DFT results

With hybrid DFT (HSE06), we obtain for a Ge dangling bond (backed by three Ge) with added Cl near the interface of HfO2 on Ge(001) (0.6 Å into the Ge from interface 2, the lower (001) face of Ge against HfO2) (remark: one site in one model; the passivant also bonds to other atoms) a total spin magnetization in charge state 0 of 0.00 μB, a closest-neighbor bond length of the Cl atom, to Ge, charge state 0 of 2.216 Å and an IAO charge of the Cl atom, charge state 0 of -0.22 e. Calculations on an In atom (neighbours O at 2.08, 2.08, 2.09, 2.12 and 2.28 Å; nearest metal Ga at 3.00 Å; 2.53 Å from the defect) at an O vacancy holding two H (charge +1; as two H on metals; the missing O was bonded to 3 In and 1 Zn; nearest metals Zn at 1.7 Å, In at 2.3 Å, In at 2.3 Å, In at 2.5 Å and Zn at 3.0 Å) in amorphous-phase InGaZnO4 with LAK on r2SCAN geometries (remark: a learned potential made the glass; the structure isn't a minimum in HSE06; this form is never the stable one in HSE06) yield a local s spin magnetization inside the PAW sphere of -0.001 electrons, a p contribution to the atom's net spin in its projector augmented-wave (PAW) sphere of -0.001 electrons and a n_d↑ − n_d↓ in the atom's PAW sphere of 0.001 electrons. Calculations on SiCl2F2 adsorbed on Si-terminated Mo5Si3(110) with optB88-vdW//rev-vdW-DF2 (remark: the same calculation in rev-vdW-DF2 missed its lab check on binding energies) yield a Gibbs free energy change on adsorption (harmonic) at 200 °C and 10 Pa of 0.76 eV, a Gibbs free energy change on adsorption (harmonic) at 300 °C and 10 Pa of 1.00 eV and a Gibbs free energy change on adsorption (harmonic) at 400 °C and 10 Pa of 1.23 eV. Calculations on a zinc atom occupying an aluminum lattice site in TiAlN2 (space group I41/amd, no. 141) (ordered alloy) with RPBE on r2SCAN geometries (remark: not checked against measurements) yield an E_sol(Zn), μ_Zn = E_bulk(Zn), μ_Al = E_bulk(Al) of 2.30 eV. With HISS, we obtain for a Si dangling bond with back-bonds to two Si and one Ge near the interface between the HfO2/SiO2 bilayer and Si0.5Ge0.5(001) pseudomorphic to Si (depth 0.6 Å in Si0.5Ge0.5, interface 4 = lower (001) Si0.5Ge0.5 face meeting SiO2) (remark: one site in one model; one charge is only metastable; the same calculation in HSE06 failed its lab check on Si and SiC) a +1/0 CTL relative to the Si0.5Ge0.5 VBM of -0.36 eV. With PBEsol on r2SCAN geometries, we obtain for the (0001) I1 intrinsic stacking fault in InN (space group P63mc, no. 186) (3% out-of-plane compression, with work against the resulting constant stress counted in the energy) an electron potential energy discontinuity at the fault, positive if higher on the cation-face side of -0.118 eV. Calculations on the reaction O-H* + MoCl5 → O-MoCl4* + HCl at a full inhibitor layer of benzenethiol (bound by PhSH + OH* → C6H5S* + H2O; 2.7 per nm²), less one molecule per cell, on a-Al2O3 with an OH site density of 7.2 sites/nm² (1.11 nm² slab cell, gas phase at 10 Pa) with transition-state theory on rev-vdW-DF2//r2SCAN+rVV10 (remark: not checked against measurements; one patch of a glass that a learned potential made; the slab has a lower form; with estimated vibrations) yield a log10 of the site-normalised net rate (s⁻¹) at 250 °C, parallel reactions not considered of -1.8, a log10 of the site-normalised net rate (s⁻¹) at 400 °C, parallel reactions not considered of -1.9 and a log10 of the site-normalised net rate (s⁻¹) at 550 °C, parallel reactions not considered of -2.0. Calculations on MeNH2 adsorbed on bare NiSi(010), in the setting Pnma, whose b is the shortest axis (intact molecule, surface coverage 0.89 nm^-2) with RPBE (remark: the thin slab distorts; the surface is metastable, as it has a lower form) yield a length of the shortest adsorbate-to-surface N-Si bond of 2.00 Å. With RPBE//r2SCAN+rVV10, we obtain for the reaction Br* + H* → HBr(g) (recombinative desorption) at the two atoms of one dimer (Si-Br and Si-H) on otherwise clean Si(001)-2×1 (2.36 nm² cell) (remark: not checked against measurements) a ΔE to the non-interacting products (reaction energy) of 2.36 eV. With harmonic transition-state theory on rev-vdW-DF2, we obtain for the reaction WH2(cyclo[CCHCHCHCH])(Cp)* → WH2(Cp)* + cyclo[CCHCHCHCH]* on W(110) (remark: this method missed its lab check on barriers) a lg(k_fwd/s⁻¹) at 200 °C of 1.9, a lg(k_fwd/s⁻¹) at 300 °C of 3.9, a lg(k_fwd/s⁻¹) at 400 °C of 5.4 and a log10 of the backward rate constant in site⁻¹ s⁻¹ at 300 °C and unit coverages of 5.3. With BEEF-vdW on rev-vdW-DF2 geometries, we obtain for an ordered monolayer of the aminosilane C22H49NSi (O-H* + R-SiMe2(NMe2) → O-SiMe2R* + HNMe2, R = octadecyl) on (101) face of α-cristobalite (SiO2) bearing 4.9 single silanol groups per square nanometre (2.45 × 10¹⁴ molecules/cm², 2 per cell) (remark: not checked against measurements) a reaction energy per molecule relative to the uncoated surface and gas-phase molecules (negative = favorable) of -1.91 eV. Calculations on a Ga atom (bonded to 6 O at 1.90 to 2.09 Å) (the lower in coupling of 2 such) in amorphous-phase Ga2O3 (pristine structure from quench run 1) with HSE06 on r2SCAN geometries (remark: such values missed their lab check; a learned potential made the glass) yield a ⁷¹Ga quadrupole coupling C_Q (eQV_zz/h) of 8.2 MHz.